Relaxed structures from a DFT study of interstitial H near the interface of amorphous La2O3 on amorphous HfO2

They can include metastable forms and reference structures, such as a clean host or a free molecule. Learned potentials proposed many of the starting structures, and made any amorphous part.

A periodic cell (HHf40La36O134, charge -1), relaxed in r2SCAN:
211
Lattice="11 0 0 0 11 0 0 0 24.8596" pbc="T T T"
La 2.025 9.186 0.11
La 1.263 4.693 0.327
O 4.416 6.17 0.323
O 8.295 2.16 0.371
Hf 9.702 7.132 0.36
O 0.61 7.412 0.879
La 7.634 10.57 0.893
O 0.72 10.823 0.884
La 4.402 1.952 1.091
La 7.627 4.365 1.445
O 0.322 3.024 1.517
O 8.891 8.543 1.454
O 5.919 8.564 1.627
O 9.531 5.664 1.754
O 2.927 8.556 2.086
O 6.031 0.599 2.265
O 3.709 3.807 2.363
La 4.057 6.01 2.842
La 0.775 0.803 2.963
O 3.266 0.838 3.122
O 6.398 5.702 3.051
La 0.811 7.975 3.333
La 4.586 9.798 3.253
O 9.516 0.154 3.426
La 7.711 7.708 3.404
O 8.181 3.469 3.536
La 10.614 4.282 3.678
O 1.593 5.875 3.774
La 7.591 1.234 4.004
O 0.986 2.591 4.539
La 3.468 2.771 4.527
O 9.743 7.847 4.468
O 6.637 9.414 4.535
O 1.124 10.027 4.481
O 4.3 4.938 5.031
O 3.887 8.195 5.008
O 5.778 2.246 5.255
La 6.62 4.499 5.273
La 9.881 10.069 5.687
O 7.337 6.644 5.816
O 10.005 4.366 5.873
O 8.498 0.922 6.204
La 2.661 10.438 6.249
La 2.614 6.38 6.308
O 0.694 7.675 6.489
La 9.614 6.565 6.617
La 5.696 8.21 6.559
O 2.835 1.906 6.733
La 0.482 2.605 6.894
O 5.062 10.44 7.122
O 0.575 10.86 7.187
La 6.564 1.209 7.407
O 1.663 4.539 7.627
O 9.101 8.824 7.653
O 6.474 3.512 7.942
O 4.339 5.814 7.867
O 3.082 8.649 7.869
La 3.897 3.478 8.264
La 0.649 8.822 8.537
O 9.582 6.046 8.941
O 5.929 8.099 9.104
O 0.466 2.37 9.298
La 4.37 9.956 9.395
O 7.381 0.212 9.528
O 4.46 1.367 9.536
La 7.681 4.829 9.547
La 8.066 8.904 9.711
La 0.527 4.913 9.902
La 3.919 6.615 9.937
O 1.642 7.071 10.002
O 2.086 10.313 9.987
La 9.68 0.998 10.171
O 2.838 4.024 10.35
O 10.239 9.634 10.383
O 9.089 3.369 10.513
La 2.104 1.429 10.687
O 5.845 4.102 11.06
La 6.112 1.773 11.284
O 3.881 8.561 11.507
O 7.863 5.87 11.8
La 1.26 8.864 11.764
O 8.332 1.183 12.114
O 0.065 1.345 12.185
O 3.837 1.641 12.343
O 4.351 5.868 12.297
O 7.625 9.52 12.342
O 0.87 4.646 12.392
O 10.739 7.108 12.361
La 3.081 3.896 12.774
Hf 6.298 5.114 12.773
La 9.573 3.265 12.871
La 8.635 7.658 13.179
O 2.011 10.733 13.185
O 7.148 3.3 13.315
Hf 4.187 7.678 13.274
O 2.187 7.49 13.54
O 6.002 0.763 13.583
O 6.187 7.15 13.627
Hf 8.037 10.98 13.619
Hf 0.708 6.167 13.802
Hf 3.852 0.385 13.986
Hf 0.393 0.586 14.124
O 9.83 9.887 14.132
O 4.355 9.427 14.344
O 9.558 1.527 14.511
O 5.209 4.375 14.472
O 1.304 2.299 14.567
O 10.551 4.592 14.728
O 2.349 5.005 14.839
Hf 6.265 2.436 14.956
O 7.903 5.918 14.976
O 10.352 7.286 15.044
O 4.158 2.016 15.051
O 4.336 6.982 15.362
O 7.654 8.829 15.53
O 7.484 0.676 15.649
Hf 6.397 7.099 15.703
O 2.632 10.913 15.859
O 7.977 3.213 16.028
Hf 1.082 3.693 15.963
Hf 4.072 4.88 16.099
Hf 9.729 8.971 16.147
O 10.939 0.034 16.19
Hf 9.467 5.577 16.198
Hf 3.832 9.135 16.326
O 5.067 10.997 16.423
Hf 9.228 1.427 16.648
O 5.422 3.01 16.875
O 2.866 3.424 16.852
O 0.487 5.638 16.887
O 5.915 5.578 17.141
O 5.5 8.408 17.103
Hf 6.792 10.149 17.076
Hf 3.778 1.527 17.169
O 10.664 2.874 17.163
O 2.176 8.387 17.187
O 9.045 7.265 17.258
O 8.807 10.448 17.503
O 3.369 6.045 17.632
Hf 1.435 10.41 17.583
Hf 7.107 3.681 17.833
O 10.875 9.043 17.814
O 8.756 4.877 17.989
O 1.838 1.412 18.053
O 7.945 1.859 18.226
H 7.318 8.688 18.162
O 3.461 10.366 18.244
Hf 1.479 6.614 18.317
Hf 4.892 6.31 18.942
O 1.455 4.526 19.029
O 6.162 10.453 18.974
O 10.154 1.076 19.242
O 4.577 1.742 19.151
Hf 0.582 2.659 19.191
Hf 8.976 6.47 19.254
Hf 9.922 10.025 19.409
O 6.918 6.551 19.51
O 1.001 10.345 19.63
O 10.981 6.94 19.717
O 8.778 8.398 19.658
O 7.046 3.459 19.844
O 4.511 4.615 19.838
Hf 6.787 8.726 20.015
Hf 4.445 10.828 19.957
O 2.779 6.672 20.09
O 4.885 7.95 20.121
Hf 8.458 1.887 20.344
O 9.943 3.368 20.319
Hf 5.289 2.88 20.768
Hf 2.474 4.704 20.828
O 8.431 10.747 20.767
O 1.74 2.632 20.86
O 3.216 9.64 21.197
O 9.11 5.858 21.346
O 10.423 9.22 21.383
O 5.784 10.023 21.385
O 0.693 5.212 21.544
Hf 1.29 9.98 21.536
O 6.732 1.728 21.632
O 4.13 1.085 21.668
Hf 3.682 7.651 21.846
O 7.464 7.944 21.822
O 3.776 3.534 22.024
Hf 10.881 7.04 21.962
Hf 10.139 4.062 22.301
O 6.183 4.269 22.323
O 9.119 2.213 22.418
O 1.588 8.132 22.475
Hf 8.545 9.534 22.503
O 3.024 5.858 22.596
Hf 7.4 6.001 22.557
O 1.131 0.48 22.737
Hf 2.525 2.038 22.825
O 5.399 6.669 22.751
Hf 5.034 10.705 23.11
O 9.627 7.997 23.347
O 0.675 3.139 23.39
Hf 7.283 2.59 23.48
O 8.448 4.411 23.494
Hf 4.551 4.794 23.612
O 10.687 5.756 23.704
O 4.144 8.823 23.664
O 6.695 9.438 23.873
O 9.093 10.709 23.934
O 3.401 0.582 24.143
O 6.092 1.001 24.179
O 3.112 3.394 24.372
La 10.493 1.426 24.549
O 7.422 6.622 24.527
Hf 5.693 7.752 24.691
O 5.879 3.643 24.783

A periodic cell (HHf40La36O134, charge -1), relaxed in r2SCAN:
211
Lattice="11 0 0 0 11 0 0 0 24.8596" pbc="T T T"
La 1.96 9.168 0.093
La 1.21 4.701 0.336
O 4.414 6.17 0.307
Hf 9.668 7.112 0.35
O 8.277 2.184 0.383
O 0.585 7.351 0.878
La 7.612 10.543 0.931
O 0.685 10.815 0.88
La 4.369 1.946 1.112
O 0.315 3.014 1.521
La 7.58 4.351 1.489
O 8.858 8.511 1.455
O 5.898 8.559 1.597
O 9.508 5.616 1.721
O 2.883 8.562 2.064
O 6.007 0.587 2.275
O 3.719 3.792 2.378
La 4.041 5.997 2.857
La 0.752 0.77 2.976
O 3.241 0.823 3.127
O 6.373 5.702 3.063
La 4.554 9.775 3.239
La 0.805 7.938 3.347
O 9.478 0.135 3.4
La 7.69 7.691 3.425
O 8.151 3.46 3.568
La 10.595 4.244 3.702
O 1.57 5.828 3.758
La 7.561 1.215 4.025
La 3.448 2.748 4.543
O 9.733 7.819 4.463
O 6.609 9.402 4.521
O 1.1 9.999 4.482
O 0.965 2.55 4.556
O 4.276 4.917 5.031
O 3.867 8.145 4.97
O 5.752 2.229 5.272
La 6.583 4.479 5.333
La 9.87 10.042 5.7
O 7.327 6.633 5.819
O 10.022 4.335 5.899
O 8.482 0.885 6.201
La 2.609 6.341 6.324
La 2.643 10.413 6.253
O 0.689 7.642 6.482
La 9.612 6.537 6.621
La 5.67 8.192 6.556
O 2.828 1.865 6.742
La 0.49 2.565 6.934
O 5.055 10.424 7.119
O 0.564 10.825 7.192
La 6.567 1.187 7.434
O 1.691 4.487 7.646
O 9.115 8.796 7.658
O 4.355 5.78 7.846
O 3.077 8.623 7.846
O 6.498 3.502 7.91
La 3.889 3.43 8.291
La 0.646 8.771 8.555
O 9.645 6.013 8.931
O 5.926 8.108 9.063
O 0.529 2.309 9.344
La 4.357 9.931 9.389
O 7.453 0.222 9.529
La 7.742 4.788 9.549
O 4.495 1.333 9.557
La 8.06 8.889 9.707
La 0.553 4.871 9.943
La 3.953 6.568 9.927
O 1.674 7.039 10.002
O 2.086 10.284 10.001
La 9.736 0.952 10.233
O 2.887 4.011 10.377
O 10.253 9.571 10.409
O 9.204 3.396 10.559
La 2.148 1.38 10.797
O 5.958 4.067 11.077
La 6.161 1.758 11.31
O 3.906 8.494 11.481
O 7.785 6.05 11.642
La 1.315 8.831 11.786
O 8.384 1.188 12.159
O 0.112 1.312 12.258
O 4.435 5.821 12.266
O 7.686 9.578 12.306
O 3.918 1.666 12.398
O 0.915 4.61 12.437
O 10.79 7.066 12.364
La 3.145 3.895 12.814
Hf 6.389 5.163 12.776
La 9.691 3.192 12.92
La 8.679 7.692 13.082
O 2.082 10.781 13.114
Hf 4.234 7.622 13.249
O 7.238 3.348 13.331
O 6.071 0.783 13.592
O 6.223 7.191 13.636
O 2.229 7.421 13.554
Hf 8.062 10.976 13.666
Hf 0.721 6.139 13.835
Hf 3.928 0.345 14.04
O 9.944 9.87 14.143
Hf 0.506 0.535 14.217
O 4.272 9.351 14.234
O 5.221 4.409 14.44
O 9.598 1.463 14.57
O 1.325 2.303 14.647
O 10.594 4.552 14.757
O 7.905 5.871 14.792
Hf 6.315 2.539 14.937
O 2.39 5.017 14.902
O 10.301 7.236 15.041
O 4.237 2.02 15.098
O 7.642 9.017 15.307
O 4.457 7.061 15.448
O 7.449 0.874 15.687
Hf 6.591 7.201 15.729
O 2.496 10.767 15.735
Hf 1.159 3.711 16.034
O 4.933 10.816 16.016
O 8.077 3.402 16.057
Hf 4.158 4.886 16.132
Hf 9.376 5.461 16.131
Hf 9.639 8.947 16.067
O 10.922 0.082 16.274
Hf 3.904 9.001 16.265
Hf 9.287 1.445 16.683
O 5.457 3.194 16.857
O 2.951 3.414 16.89
O 0.396 5.681 16.907
O 8.605 7.229 17.015
Hf 6.632 10.488 17.075
Hf 3.923 1.507 17.173
O 10.682 2.908 17.19
O 5.958 5.666 17.208
O 5.719 8.543 17.163
O 2.236 8.38 17.275
O 8.708 10.426 17.42
Hf 1.46 10.38 17.523
H 5.774 1.073 17.594
O 3.345 6.035 17.633
O 10.814 8.957 17.718
Hf 7.136 3.72 17.878
O 1.874 1.38 18.033
O 8.778 4.926 18.056
O 3.571 10.438 18.15
O 7.951 1.896 18.23
Hf 1.435 6.629 18.303
O 1.437 4.486 19.004
Hf 4.845 6.275 18.956
O 10.113 1.04 19.122
O 6.212 10.337 19.054
Hf 0.602 2.599 19.162
Hf 8.883 6.541 19.215
O 4.489 1.776 19.267
O 8.465 8.507 19.26
Hf 9.84 10.01 19.293
O 0.931 10.3 19.555
O 6.848 6.521 19.675
O 10.857 6.968 19.658
O 7.029 3.456 19.884
O 4.467 4.606 19.87
Hf 4.431 10.826 19.959
O 2.695 6.652 20.099
O 4.775 7.952 20.078
Hf 6.67 8.646 20.177
O 9.95 3.292 20.324
Hf 8.444 1.869 20.354
Hf 5.265 2.873 20.815
Hf 2.432 4.675 20.817
O 8.472 10.76 20.792
O 1.713 2.6 20.867
O 3.13 9.645 21.113
O 10.33 9.118 21.242
O 9.064 5.879 21.292
O 5.699 9.959 21.435
O 0.645 5.211 21.504
Hf 1.208 9.949 21.467
O 4.114 1.052 21.722
O 6.713 1.697 21.652
Hf 3.605 7.647 21.841
O 7.555 7.966 21.835
Hf 10.825 7.025 21.941
O 3.721 3.514 22.038
Hf 10.116 4.037 22.277
O 6.116 4.255 22.337
O 9.097 2.193 22.434
O 1.536 8.13 22.432
Hf 7.351 5.955 22.504
Hf 8.586 9.576 22.534
O 2.983 5.853 22.602
O 1.086 0.439 22.694
O 5.374 6.696 22.693
Hf 2.484 2.012 22.827
Hf 4.992 10.715 23.16
O 0.644 3.138 23.38
O 8.399 4.402 23.421
O 9.726 8.096 23.387
Hf 7.26 2.575 23.503
Hf 4.502 4.78 23.629
O 10.615 5.749 23.666
O 4.097 8.819 23.655
O 6.688 9.442 23.862
O 9.066 10.747 23.977
O 3.349 0.567 24.171
O 6.059 0.998 24.219
O 3.075 3.391 24.385
O 7.419 6.63 24.455
La 10.475 1.442 24.579
Hf 5.683 7.752 24.657
O 5.854 3.639 24.788

A periodic cell (HHf40La36O134, charge +1), relaxed in HSE06:
211
Lattice="11 0 0 0 11 0 0 0 24.8596" pbc="T T T"
La 1.997 9.17 0.11
O 4.453 6.188 0.289
O 8.315 2.207 0.429
La 1.272 4.685 0.361
Hf 9.691 7.122 0.372
O 0.603 7.391 0.888
La 7.616 10.55 0.945
O 0.77 10.85 0.894
La 4.387 1.958 1.116
O 0.354 3.032 1.514
La 7.591 4.402 1.537
O 8.881 8.523 1.473
O 5.929 8.626 1.563
O 9.515 5.643 1.75
O 2.911 8.557 2.059
O 6.029 0.623 2.284
O 3.723 3.808 2.362
La 4.03 6.009 2.856
La 0.773 0.786 3
O 3.264 0.839 3.146
O 6.365 5.747 3.067
La 4.574 9.788 3.22
La 0.789 7.967 3.323
O 9.496 0.194 3.436
La 7.71 7.715 3.444
O 8.143 3.515 3.587
La 10.629 4.284 3.699
O 1.575 5.879 3.731
La 7.569 1.281 4.025
O 0.984 2.585 4.54
La 3.458 2.779 4.531
O 9.743 7.857 4.494
O 6.585 9.389 4.505
O 1.096 10.005 4.48
O 4.256 4.947 5.027
O 3.873 8.2 4.981
O 5.759 2.279 5.279
La 6.558 4.542 5.31
La 9.863 10.081 5.673
O 7.313 6.679 5.823
O 10.071 4.386 5.872
O 8.421 0.872 6.197
La 2.663 10.511 6.215
La 2.597 6.416 6.324
La 5.657 8.262 6.52
O 0.657 7.586 6.587
O 2.817 1.949 6.749
La 9.579 6.554 6.658
La 0.476 2.657 6.907
O 5.083 10.492 7.114
O 0.567 10.901 7.151
La 6.545 1.253 7.42
O 1.683 4.545 7.644
O 9.159 8.808 7.654
O 3.042 8.8 7.801
O 6.432 3.596 7.879
O 4.306 5.877 7.866
La 3.902 3.527 8.224
La 0.645 8.919 8.499
O 9.513 5.837 8.965
O 5.878 8.136 9.091
O 0.282 2.465 9.337
La 4.35 10.038 9.368
O 4.496 1.423 9.513
O 7.341 0.183 9.566
La 7.592 4.738 9.57
La 8.021 8.938 9.653
La 0.629 5.014 9.849
La 4.012 6.693 9.941
O 1.725 7.111 9.937
O 2.08 10.384 9.991
La 9.621 0.942 10.22
O 2.832 4.006 10.294
O 10.226 9.609 10.376
La 2.048 1.513 10.593
O 8.459 2.963 10.574
O 5.761 4.104 11.166
La 6.16 1.791 11.289
O 3.899 8.607 11.527
La 1.325 8.799 11.698
O 8.032 5.526 11.988
O 10.986 1.443 12.151
O 7.528 9.229 12.172
O 3.719 1.641 12.293
O 4.4 5.942 12.291
O 10.797 7.076 12.311
O 8.369 0.987 12.368
O 0.91 4.627 12.353
La 3.156 3.938 12.657
La 9.382 3.285 12.834
Hf 6.278 5.083 12.883
La 8.69 7.473 13.092
O 1.844 10.579 13.207
Hf 4.232 7.739 13.302
O 7.061 3.185 13.394
O 2.249 7.416 13.513
Hf 7.722 10.625 13.546
O 5.876 0.663 13.559
O 6.224 7.121 13.652
Hf 0.752 6.124 13.763
Hf 0.226 0.534 13.948
Hf 3.59 0.456 13.959
O 9.729 9.971 14.076
O 1.694 1.957 14.394
O 4.279 9.52 14.365
O 5.139 4.397 14.483
O 10.542 4.612 14.666
O 10.105 2.027 14.823
O 2.278 4.868 14.802
O 7.892 5.823 14.938
Hf 6.235 2.263 14.987
O 10.325 7.293 14.982
O 4.198 1.99 15.068
O 7.681 0.692 15.433
O 7.622 8.945 15.361
O 4.427 7.14 15.452
Hf 0.975 3.351 15.596
Hf 6.497 7.094 15.74
Hf 9.736 8.979 16.044
O 2.724 10.883 15.957
Hf 3.965 4.754 16.099
O 10.968 10.941 16.128
O 7.973 3.165 16.155
Hf 9.485 5.561 16.19
Hf 3.948 9.129 16.367
O 5.182 0.116 16.455
Hf 9.312 1.455 16.674
O 2.683 3.311 16.757
O 5.279 3.108 16.877
O 0.377 5.774 16.913
Hf 6.845 10.287 16.979
O 8.767 7.281 17.088
Hf 3.727 1.521 17.173
O 10.726 2.939 17.178
O 5.917 5.568 17.195
O 2.26 8.384 17.209
O 5.765 8.496 17.176
O 8.828 10.409 17.398
O 3.343 5.977 17.602
Hf 1.443 10.341 17.556
O 7.329 1.51 17.831
Hf 6.993 3.743 17.791
O 10.856 8.977 17.765
O 8.699 4.916 18.013
O 1.824 1.343 18.085
O 3.512 10.339 18.246
Hf 1.449 6.603 18.288
H 6.944 1.118 18.625
O 9.84 1.191 18.935
Hf 4.821 6.259 18.949
O 1.451 4.537 19.032
O 6.303 10.318 18.984
O 4.647 1.676 19.15
Hf 0.615 2.706 19.117
Hf 8.919 6.546 19.189
O 8.509 8.529 19.291
Hf 9.809 10.076 19.299
O 6.863 6.529 19.61
O 0.819 10.483 19.583
O 7.143 3.191 19.734
O 10.891 6.953 19.668
O 4.561 4.531 19.805
Hf 4.488 10.778 19.933
O 2.808 6.618 20.063
O 4.801 7.965 20.064
Hf 6.698 8.613 20.169
O 10.056 3.284 20.413
Hf 8.562 1.884 20.608
O 1.781 2.635 20.827
Hf 5.316 2.825 20.8
Hf 2.48 4.683 20.832
O 8.586 10.825 20.869
O 3.136 9.659 21.086
O 10.364 9.113 21.246
O 9.103 5.873 21.298
O 5.761 9.966 21.405
O 0.709 5.238 21.535
Hf 1.221 9.979 21.457
O 4.187 1.066 21.648
O 6.771 1.73 21.739
Hf 3.642 7.676 21.837
O 7.598 7.961 21.817
Hf 10.856 7.049 21.931
O 3.793 3.512 22.018
O 6.173 4.272 22.279
Hf 10.196 4.093 22.355
O 1.575 8.144 22.409
O 9.161 2.22 22.52
Hf 7.401 5.966 22.522
O 3.05 5.863 22.567
Hf 8.619 9.559 22.588
O 1.123 0.456 22.688
O 5.421 6.717 22.693
Hf 2.521 2.033 22.806
Hf 5.052 10.745 23.139
O 0.701 3.131 23.404
O 8.436 4.423 23.448
O 9.754 8.085 23.394
Hf 7.282 2.608 23.599
Hf 4.551 4.802 23.604
O 4.14 8.859 23.633
O 10.668 5.755 23.69
O 6.737 9.465 23.838
O 9.111 10.748 24.013
O 3.414 0.617 24.115
O 6.091 1.004 24.257
O 3.123 3.419 24.36
O 7.447 6.653 24.466
La 10.522 1.442 24.621
Hf 5.711 7.77 24.65
O 5.893 3.666 24.785

A periodic cell (HHf40La36O134, charge +1), relaxed in HSE06:
211
Lattice="11 0 0 0 11 0 0 0 24.8596" pbc="T T T"
La 1.981 9.177 0.112
La 1.225 4.695 0.321
O 4.452 6.179 0.302
O 8.309 2.201 0.383
Hf 9.676 7.13 0.365
O 0.594 7.387 0.879
La 7.611 10.55 0.925
O 0.743 10.855 0.887
La 4.392 1.954 1.108
O 0.336 3.035 1.499
La 7.599 4.377 1.511
O 8.873 8.53 1.471
O 5.925 8.611 1.572
O 9.514 5.641 1.735
O 2.897 8.57 2.058
O 6.032 0.616 2.27
O 3.766 3.788 2.38
La 4.04 5.989 2.852
La 0.773 0.786 2.992
O 6.378 5.734 3.062
O 3.267 0.832 3.15
La 4.573 9.783 3.218
La 0.794 7.962 3.32
La 7.712 7.71 3.439
O 9.506 0.193 3.453
O 8.148 3.494 3.569
La 10.631 4.279 3.69
O 1.585 5.878 3.738
La 7.568 1.262 4.027
O 0.992 2.586 4.536
La 3.47 2.768 4.535
O 9.748 7.85 4.492
O 6.589 9.387 4.504
O 1.097 10.002 4.478
O 4.268 4.941 5.032
O 3.874 8.211 4.991
O 5.771 2.275 5.289
La 6.575 4.537 5.288
La 9.872 10.076 5.672
O 7.318 6.675 5.819
O 10.068 4.383 5.864
O 8.427 0.865 6.201
La 2.668 10.506 6.211
La 2.601 6.414 6.317
La 5.667 8.263 6.52
O 0.661 7.583 6.595
La 9.584 6.55 6.657
O 2.821 1.947 6.755
La 0.483 2.656 6.905
O 5.098 10.493 7.122
O 0.574 10.898 7.152
La 6.561 1.254 7.429
O 1.688 4.545 7.64
O 9.161 8.802 7.664
O 3.043 8.811 7.807
O 6.44 3.595 7.897
O 4.307 5.884 7.867
La 3.92 3.531 8.214
La 0.651 8.919 8.504
O 9.528 5.821 8.964
O 5.887 8.138 9.096
O 0.299 2.466 9.345
La 4.357 10.042 9.368
O 4.503 1.424 9.527
O 7.359 0.186 9.581
La 7.609 4.729 9.581
La 8.028 8.943 9.659
La 0.648 5.018 9.843
La 4.022 6.696 9.941
O 1.738 7.12 9.943
O 2.085 10.394 10.003
La 9.645 0.938 10.241
O 2.863 4.026 10.288
O 10.231 9.602 10.389
La 2.077 1.527 10.59
O 8.471 2.953 10.588
O 5.782 4.087 11.198
La 6.186 1.781 11.309
O 3.918 8.617 11.533
La 1.345 8.812 11.704
O 8.053 5.535 11.991
O 0.015 1.442 12.164
O 7.535 9.25 12.207
O 3.739 1.644 12.312
O 0.948 4.638 12.348
O 4.433 5.948 12.298
O 10.818 7.084 12.315
O 8.39 0.986 12.397
La 3.191 3.948 12.65
La 9.409 3.279 12.845
Hf 6.312 5.078 12.899
La 8.712 7.486 13.091
O 1.87 10.575 13.24
Hf 4.257 7.744 13.303
O 7.103 3.191 13.427
O 2.275 7.423 13.511
O 5.9 0.673 13.589
Hf 7.737 10.633 13.587
O 6.253 7.121 13.656
Hf 0.782 6.126 13.755
Hf 0.25 0.54 13.97
Hf 3.619 0.455 13.971
O 9.742 9.977 14.095
O 1.704 1.967 14.424
O 4.32 9.52 14.386
O 5.171 4.388 14.504
O 10.571 4.613 14.659
O 10.091 2.01 14.833
O 2.316 4.879 14.801
O 7.914 5.805 14.947
Hf 6.262 2.277 15.023
O 10.348 7.3 14.981
O 4.225 1.978 15.098
O 4.442 7.119 15.444
O 7.637 8.934 15.373
O 7.668 0.689 15.525
Hf 1.013 3.379 15.618
Hf 6.515 7.082 15.731
Hf 9.768 8.991 16.049
O 2.776 10.888 15.976
Hf 3.99 4.777 16.104
O 0.006 10.93 16.129
O 7.977 3.124 16.218
Hf 9.534 5.597 16.18
Hf 3.961 9.123 16.381
O 5.249 0.128 16.533
Hf 9.325 1.465 16.69
O 2.725 3.331 16.771
O 5.347 3.077 16.909
O 0.434 5.761 16.882
Hf 6.872 10.212 17.029
O 8.796 7.297 17.088
Hf 3.754 1.521 17.178
O 10.749 2.955 17.171
O 5.917 5.572 17.2
O 2.27 8.388 17.193
O 5.77 8.454 17.181
O 8.849 10.413 17.405
O 3.352 6.001 17.603
Hf 1.465 10.343 17.569
Hf 7.023 3.824 17.833
O 10.88 8.97 17.768
O 8.746 4.941 17.995
O 1.86 1.347 18.091
O 7.516 1.586 18.233
Hf 1.453 6.603 18.296
O 3.524 10.32 18.269
H 6.597 1.371 18.468
O 9.96 1.164 18.904
O 1.452 4.551 19.03
Hf 4.807 6.272 18.963
O 6.28 10.257 18.989
O 4.731 1.66 19.137
Hf 0.622 2.699 19.11
Hf 8.924 6.556 19.197
O 8.505 8.533 19.287
Hf 9.835 10.07 19.309
O 6.855 6.532 19.594
O 0.861 10.444 19.591
O 10.885 6.957 19.663
O 7.092 3.418 19.807
O 4.502 4.549 19.81
Hf 4.501 10.772 19.952
O 2.789 6.635 20.073
O 4.795 7.957 20.096
Hf 6.696 8.599 20.182
O 10.012 3.289 20.337
Hf 8.489 1.898 20.447
O 1.765 2.642 20.827
Hf 5.299 2.861 20.8
Hf 2.462 4.69 20.839
O 8.586 10.835 20.828
O 3.154 9.66 21.133
O 10.361 9.117 21.247
O 9.088 5.87 21.29
O 5.775 9.967 21.418
O 0.682 5.235 21.525
Hf 1.229 9.97 21.471
O 4.163 1.069 21.644
O 6.75 1.725 21.655
O 7.603 7.952 21.828
Hf 10.841 7.045 21.945
Hf 3.632 7.665 21.86
O 3.773 3.517 22.027
Hf 10.155 4.069 22.296
O 6.151 4.259 22.305
O 9.117 2.223 22.427
O 1.563 8.137 22.422
Hf 7.389 5.956 22.527
O 3.027 5.859 22.587
Hf 8.614 9.578 22.559
O 1.113 0.456 22.69
O 5.412 6.704 22.701
Hf 2.51 2.031 22.806
Hf 5.028 10.732 23.137
O 0.672 3.135 23.375
O 8.427 4.41 23.434
O 9.748 8.108 23.396
Hf 7.281 2.594 23.537
Hf 4.536 4.789 23.626
O 10.632 5.759 23.672
O 4.129 8.842 23.65
O 6.721 9.456 23.844
O 9.092 10.76 23.986
O 3.399 0.609 24.118
O 6.085 1.003 24.213
O 3.099 3.412 24.369
O 7.447 6.644 24.467
La 10.507 1.447 24.593
Hf 5.709 7.763 24.658
O 5.885 3.649 24.782
